Computed values

Compound & Symmetry & System & Functional & Remark & Result \\
\hline
K3H2GeNO3 & P-1 & Sb substituting for Ge, 1 in 4 & DFT-r2SCAN & - & net spin moment of the cell 1 μB; largest spin moment on one atom 0.216 μB \\
Sb$_{3}$AsS$_{6}$ & Pmc2$_{1}$ & two-dimensional crystal, 2 layers & rev-vdW-DF2 & doubtful & electron affinity 5.04 eV \\
Pd$_{2}$Au$_{7}$CuSn$_{6}$ & Pm & - & DFT-PBEsol & - & bulk modulus 96 GPa \\
BaSbSe$_{2}$F & P2$_{1}$/c & - & EV93 & doubtful: differences from other cells or methods may come from unequal k-meshes, smearings or other settings & electron effective mass 0.44 m_e \\
Cu$_{4}$ZnCdGe$_{2}$S$_{2}$Se$_{6}$ & Cm & - & DFT-r2SCAN & - & formation energy -0.45 eV/atom \\
Ni$_{3}$Ag$_{3}$Al$_{2}$ & Pmm2 & - & DFT-PBEsol & - & density of states within about 0.4 eV of the Fermi level 0.579 states/eV per atom \\
Y$_{2}$Fe$_{2}$In & P2/m & - & DFT-r2SCAN & - & calculated band gap 0.00 eV \\
Mo2AsP2 & Cm & - & DFT (LDA) & doubtful: it includes the strain energy of another functional's geometry & formation energy -0.48 eV/atom \\